| formula | space group | case | experiment | theory | remark | ionization energy [eV] |
|---|---|---|---|---|---|---|
| monoclinic ordered Zr0.5Ti0.5O2 (001) surface | #13 | film thickness 5.2 Å | - | DFT (LDA) | - | 6.35 |
| AlBN2 | R3m | (11-20) surface, 8.5 Å film | - | DFT-r2SCAN | - | 5.19 |
| beta-Ge3N4 (0001) surface | #176 | film thickness 4.6 Å | - | DFT-PBEsol | - | 6.14 |
| diamond-cubic Ge | Fd-3m | (001) surface, 4.3 Å film, hydrogen-capped | - | DFT-PBE | - | 5.47 |
| rock-salt BaS (110) surface | - | film thickness 11.2 Å | BaS (cubic, Fm-3m): ionisation energy 4.9 eV (298 K, photoelectric threshold) | DFT-PBEsol | - | 3.73 |
| Ga6SeS5 | - | atomically thin sheet | - | DFT-PBEsol | doubtful | 6.22 |
| rhombohedral Sn3SSe5 | #146 | atomically thin sheet, layer number N = 1 | - | DFT (LDA) | doubtful | 6.05 |
| orthorhombic YSc3InN5 (010) surface | #44 | film thickness 9.2 Å | - | DFT-PBE | - | 3.77 |
| AgP2BiS6 | - | substitutional lead on the phosphorus site (site 1 of 2) in a sheet, on 1 of 6 sublattice sites | - | DFT-HSE06 | - | 6.68 |
| orthorhombic Si3Ge2C3 (110) surface | #42 | film thickness 9.5 Å | - | vdW-DF-cx | - | 4.73 |
| SnO | - | atomically thin sheet | - | DFT-PBEsol | - | 5.52 |
| orthorhombic Sc2InN3 (001) surface | #71 | film thickness 19.4 Å | - | DFT (LDA) | - | 3.74 |
| rhombohedral Bi2Te3 | #166 | atomically thin sheet, 2L | Bi2Te3 (R-3m): ionisation energy 5.3 eV (photoemission threshold) | DFT (LDA) | - | 5.17 |
| rhombohedral SnZnSeTe (11-20) surface | #160 | film thickness 10.2 Å | - | DFT-PBE | - | 4.78 |
| rock-salt ScN (001) surface | #225 | film thickness 4.5 Å | - | optB88-vdW | - | 3.33 |
| monoclinic ZrO2 | P21/c | (001) surface, 5.3 Å film | - | DFT (LDA) | doubtful: the cells may differ in a second way, such as a distortion that only some of them made, so their differences needn't come from the stated change | 7.44 |
| orthorhombic InSe (001) surface | #58 | film thickness 6.2 Å | - | HSE06@PBE | - | 5.83 |
| trigonal ordered InP0.5As0.5 (11-20) surface | #156 | film thickness 8.4 Å | - | DFT-PBEsol | - | 5.25 |
| tetragonal ordered Na0.5Li0.5Cl (110) surface | #123 | film thickness 10.7 Å | - | DFT-PBE | - | 6.74 |
| monoclinic ordered BiSbSe1.5Te1.5 (010) surface | #12 | film thickness 8.4 Å | - | DFT-PBEsol | - | 4.78 |
| tetragonal CdTeMoO6 | #113 | atomically thin sheet, layer number N = 1 | - | r2SCAN+rVV10 | - | 8.31 |
| rhombohedral PbBr2 | #166 | atomically thin sheet, layer number N = 1 | - | HSE06@PBE | - | 7.63 |
| wurtzite AlAs (10-10) surface | #186 | film thickness 10.4 Å | AlAs (F-43m): ionisation energy 6 eV | DFT (LDA) | - | 5.53 |
| Bi4SSe5 | C2/m | sheet, 2 layers | - | r2SCAN+D4 | - | 5.79 |